| crystal | space group | system | method | remark | result |
|---|---|---|---|---|---|
| tetragonal ordered AlP0.2Sb0.8(100) slab | #82 | d_slab = 9.5 Å | HSE06 | - | EA 4.38 eV |
| rhombohedral SrCu3 | #166 | - | mBEEF | - | N(E) within ~0.4 eV of E_F 0.375 states/eV per atom |
| A15 trimolybdenum silicide | - | Ga_Mo, substitution level 1/24 | r²SCAN | - | substitutional energy 1.70 eV |
| Be2HgZnS4 | Cm | (010) surface, 3.7 Å film | HSEsol | - | ionization potential 7.16 eV |
| Ti2NbCN2 | I4/mmm | - | PBEsol | - | wavenumber of the lowest-lying optical phonon at the Brillouin zone centre (negative if imaginary) 208.5 cm^-1 |
| tetragonal Zr3GeO8 | #121 | neutral O_i, periodic cell with 24 atoms | LDA | - | theoretical maximum gap around the Fermi energy 3.736 eV; theoretical highest occupied to lowest unoccupied eigenvalue gap 3.736 eV |
| Sn2PtSe6 | P-31m | neutral Pt-on-Sn antisite, 27-atom cell, from the pure elements | r2SCAN+SOC | doubtful: it includes the strain energy of another functional's geometry | formation energy E_f -0.04 eV |
| orthorhombic ScNiZn4 | #51 | W_Sc, substitution level 1/4 | r²SCAN | - | a-axis lattice constant 6.566 Å; unit cell dimension b 4.039 Å; lattice constant c 6.574 Å; d_avg (doped site to nearest atom) 2.337 Å; per-atom volume change ΔV/V_0 -3.138 % |
| W2S3Te | C2/m | sheet, 2 layers | GLLB-SC | - | effective mass of electrons 0.43 m₀ |
| TiCo | Pnma | (100) surface, 7.8 Å film | r2SCAN+rVV10 | - | workfunction 3.45 eV |
| orthorhombic Au3Ag4(010) slab | #71 | d_slab = 4.1 Å | r²SCAN | - | average distance from each atom to its closest neighbor 2.850 Å; z_max − z_min of the slab's atomic positions 2.405 Å; minimum distance between any two atoms 2.845 Å |
| orthorhombic SrThBr6 | #51 | atomically thin sheet, 2 monolayers | HISS | - | EA 3.61 eV |